Computed values

| Crystal | Method | Remark | Jump rate per path over the step edge to the lower terrace at 25 °C [s⁻¹] | Jump rate per path over the step edge to the lower terrace at 100 °C [s⁻¹] | Jump rate per path over the step edge to the lower terrace at 250 °C [s⁻¹] | Jump rate per path over the step edge to the lower terrace at 400 °C [s⁻¹] |
|---|---|---|---|---|---|---|
| Co adatom at a close-packed Ir(100) step | transition-state theory on r2SCAN+rVV10 | this method missed its lab check on barriers | 6.4e-08 | 0.00062 | 22 | 7200 |
| Au monomer at an A step (square microfacet) on Ag(111) | transition-state theory on PBEsol with r2SCAN+rVV10's prefactor | the same calculation in r2SCAN+rVV10 missed its lab check on barriers | 39000 | 1.2e+06 | 6.5e+07 | 5.8e+08 |